Relaxed structures from a DFT study of Si (P63/mmc); hexagonal-diamond structure, in shear on (0001) along [1-100]

They can include metastable forms, forms that only their symmetry keeps from distorting, and reference structures, such as a clean host or a free molecule. Many lattices were held, and may come from another functional.

The crystal (Si), relaxed in r2SCAN with its shear strain held at 1.4% and its other strains free:
{"group": "C2/m", "cell": {"a": 6.632, "b": 3.829, "c": 6.337, "beta": 90.8}, "sites": [["Si", "4i", 0.1662, 0.5, 0.4369], ["Si", "4i", 0.1672, 0.5, 0.0631]]}

The crystal (Si), relaxed in r2SCAN with its shear strain held at 3.5% and its other strains free:
{"group": "C2/m", "cell": {"a": 6.629, "b": 3.83, "c": 6.339, "beta": 92.0}, "sites": [["Si", "4i", 0.1655, 0.5, 0.4369], ["Si", "4i", 0.168, 0.5, 0.0631]]}

The crystal (Si), relaxed in r2SCAN with its shear strain held at 7% and its other strains free:
{"group": "C2/m", "cell": {"a": 6.619, "b": 3.833, "c": 6.35, "beta": 94.01}, "sites": [["Si", "4i", 0.1644, 0.5, 0.4366], ["Si", "4i", 0.1695, 0.5, 0.0634]]}

The crystal (Si), relaxed in r2SCAN with its shear strain held at 10.5% and its other strains free:
{"group": "C2/m", "cell": {"a": 6.602, "b": 3.837, "c": 6.366, "beta": 96.0}, "sites": [["Si", "4i", 0.1635, 0.5, 0.4362], ["Si", "4i", 0.1713, 0.5, 0.0638]]}

The crystal (Si), relaxed in r2SCAN with its shear strain held at 14% and its other strains free:
{"group": "C2/m", "cell": {"a": 6.58, "b": 3.843, "c": 6.39, "beta": 97.98}, "sites": [["Si", "4i", 0.1627, 0.5, 0.4356], ["Si", "4i", 0.1732, 0.5, 0.0644]]}

The crystal (Si), relaxed in r2SCAN with its shear strain held at 17.5% and its other strains free:
{"group": "C2/m", "cell": {"a": 6.55, "b": 3.852, "c": 6.419, "beta": 99.95}, "sites": [["Si", "4i", 0.162, 0.5, 0.4349], ["Si", "4i", 0.1756, 0.5, 0.0652]]}

The crystal (Si), relaxed in r2SCAN with its shear strain held at 21% and its other strains free:
{"group": "C2/m", "cell": {"a": 6.517, "b": 3.86, "c": 6.447, "beta": 101.91}, "sites": [["Si", "4i", 0.161, 0.5, 0.4341], ["Si", "4i", 0.1783, 0.5, 0.0661]]}

The crystal (Si), relaxed in r2SCAN with its shear strain held at 24.5% and its other strains free:
{"group": "C2/m", "cell": {"a": 6.486, "b": 3.868, "c": 6.474, "beta": 103.88}, "sites": [["Si", "4i", 0.1597, 0.5, 0.4333], ["Si", "4i", 0.1814, 0.5, 0.0669]]}

The crystal (Si), relaxed in r2SCAN with its shear strain held at 31.5% and its other strains free:
{"group": "C2/m", "cell": {"a": 6.428, "b": 3.88, "c": 6.53, "beta": 107.8}, "sites": [["Si", "4i", 0.1565, 0.5, 0.4316], ["Si", "4i", 0.188, 0.5, 0.0688]]}

The crystal (Si), relaxed in r2SCAN with its shear strain held at 35% and its other strains free:
{"group": "C2/m", "cell": {"a": 6.414, "b": 3.882, "c": 6.547, "beta": 109.8}, "sites": [["Si", "4i", 0.1538, 0.5, 0.9308], ["Si", "4i", 0.1915, 0.5, 0.5698]]}

The crystal (Si), relaxed in r2SCAN with its shear strain held at 28% and its other strains free:
{"group": "C2/m", "cell": {"a": 6.455, "b": 3.875, "c": 6.502, "beta": 105.84}, "sites": [["Si", "4i", 0.1582, 0.5, 0.4325], ["Si", "4i", 0.1846, 0.5, 0.0678]]}

The crystal (Si), relaxed in PBEsol with its shear strain held at 1.4% and its other strains free:
{"group": "C2/m", "cell": {"a": 6.627, "b": 3.827, "c": 6.328, "beta": 90.8}, "sites": [["Si", "4i", 0.1661, 0.5, 0.437], ["Si", "4i", 0.1672, 0.5, 0.063]]}

The crystal (Si), relaxed in PBEsol with its shear strain held at 3.5% and its other strains free:
{"group": "C2/m", "cell": {"a": 6.623, "b": 3.827, "c": 6.332, "beta": 92.0}, "sites": [["Si", "4i", 0.1654, 0.5, 0.4369], ["Si", "4i", 0.1681, 0.5, 0.0631]]}

The crystal (Si), relaxed in PBEsol with its shear strain held at 7% and its other strains free:
{"group": "C2/m", "cell": {"a": 6.613, "b": 3.83, "c": 6.34, "beta": 94.01}, "sites": [["Si", "4i", 0.1643, 0.5, 0.4366], ["Si", "4i", 0.1698, 0.5, 0.0634]]}

The crystal (Si), relaxed in PBEsol with its shear strain held at 10.5% and its other strains free:
{"group": "C2/m", "cell": {"a": 6.594, "b": 3.835, "c": 6.356, "beta": 96.0}, "sites": [["Si", "4i", 0.1632, 0.5, 0.4361], ["Si", "4i", 0.1717, 0.5, 0.0638]]}

The crystal (Si), relaxed in PBEsol with its shear strain held at 14% and its other strains free:
{"group": "C2/m", "cell": {"a": 6.567, "b": 3.843, "c": 6.376, "beta": 97.99}, "sites": [["Si", "4i", 0.1624, 0.5, 0.4355], ["Si", "4i", 0.1738, 0.5, 0.0645]]}

The crystal (Si), relaxed in PBEsol with its shear strain held at 17.5% and its other strains free:
{"group": "C2/m", "cell": {"a": 6.534, "b": 3.85, "c": 6.4, "beta": 99.96}, "sites": [["Si", "4i", 0.1613, 0.5, 0.4347], ["Si", "4i", 0.1765, 0.5, 0.0653]]}

The crystal (Si), relaxed in PBEsol with its shear strain held at 21% and its other strains free:
{"group": "C2/m", "cell": {"a": 6.5, "b": 3.859, "c": 6.422, "beta": 101.94}, "sites": [["Si", "4i", 0.16, 0.5, 0.4339], ["Si", "4i", 0.1796, 0.5, 0.0662]]}

The crystal (Si), relaxed in PBEsol with its shear strain held at 28% and its other strains free:
{"group": "C2/m", "cell": {"a": 6.439, "b": 3.871, "c": 6.46, "beta": 105.92}, "sites": [["Si", "4i", 0.1565, 0.5, 0.4319], ["Si", "4i", 0.1863, 0.5, 0.0683]]}

The crystal (Si), relaxed in PBEsol with its shear strain held at 24.5% and its other strains free:
{"group": "C2/m", "cell": {"a": 6.468, "b": 3.866, "c": 6.442, "beta": 103.92}, "sites": [["Si", "4i", 0.1584, 0.5, 0.433], ["Si", "4i", 0.1828, 0.5, 0.0672]]}

The crystal (Si), relaxed in RPBE with its shear strain held at 1.4% and its other strains free:
{"group": "C2/m", "cell": {"a": 6.705, "b": 3.872, "c": 6.395, "beta": 90.8}, "sites": [["Si", "4i", 0.1662, 0.5, 0.4371], ["Si", "4i", 0.1672, 0.5, 0.0629]]}

The crystal (Si), relaxed in RPBE with its shear strain held at 3.5% and its other strains free:
{"group": "C2/m", "cell": {"a": 6.702, "b": 3.872, "c": 6.4, "beta": 92.0}, "sites": [["Si", "4i", 0.1655, 0.5, 0.437], ["Si", "4i", 0.168, 0.5, 0.063]]}

The crystal (Si), relaxed in RPBE with its shear strain held at 7% and its other strains free:
{"group": "C2/m", "cell": {"a": 6.692, "b": 3.875, "c": 6.409, "beta": 94.01}, "sites": [["Si", "4i", 0.1645, 0.5, 0.4368], ["Si", "4i", 0.1695, 0.5, 0.0632]]}

The crystal (Si), relaxed in RPBE with its shear strain held at 10.5% and its other strains free:
{"group": "C2/m", "cell": {"a": 6.675, "b": 3.879, "c": 6.427, "beta": 96.0}, "sites": [["Si", "4i", 0.1636, 0.5, 0.4364], ["Si", "4i", 0.1712, 0.5, 0.0636]]}

The crystal (Si), relaxed in RPBE with its shear strain held at 14% and its other strains free:
{"group": "C2/m", "cell": {"a": 6.651, "b": 3.886, "c": 6.45, "beta": 97.98}, "sites": [["Si", "4i", 0.1629, 0.5, 0.4358], ["Si", "4i", 0.1731, 0.5, 0.0642]]}

The crystal (Si), relaxed in RPBE with its shear strain held at 17.5% and its other strains free:
{"group": "C2/m", "cell": {"a": 6.619, "b": 3.893, "c": 6.479, "beta": 99.95}, "sites": [["Si", "4i", 0.162, 0.5, 0.435], ["Si", "4i", 0.1755, 0.5, 0.065]]}

The crystal (Si), relaxed in RPBE with its shear strain held at 21% and its other strains free:
{"group": "C2/m", "cell": {"a": 6.584, "b": 3.902, "c": 6.507, "beta": 101.91}, "sites": [["Si", "4i", 0.161, 0.5, 0.4342], ["Si", "4i", 0.1783, 0.5, 0.0659]]}

The crystal (Si), relaxed in RPBE with its shear strain held at 28% and its other strains free:
{"group": "C2/m", "cell": {"a": 6.519, "b": 3.914, "c": 6.557, "beta": 105.85}, "sites": [["Si", "4i", 0.1578, 0.5, 0.4325], ["Si", "4i", 0.1848, 0.5, 0.0677]]}

The crystal (Si), relaxed in RPBE with its shear strain held at 31.5% and its other strains free:
{"group": "C2/m", "cell": {"a": 6.495, "b": 3.917, "c": 6.576, "beta": 107.84}, "sites": [["Si", "4i", 0.1556, 0.5, 0.4315], ["Si", "4i", 0.1883, 0.5, 0.0688]]}

The crystal (Si), relaxed in RPBE with its shear strain held at 24.5% and its other strains free:
{"group": "C2/m", "cell": {"a": 6.551, "b": 3.908, "c": 6.533, "beta": 103.88}, "sites": [["Si", "4i", 0.1595, 0.5, 0.4334], ["Si", "4i", 0.1814, 0.5, 0.0667]]}
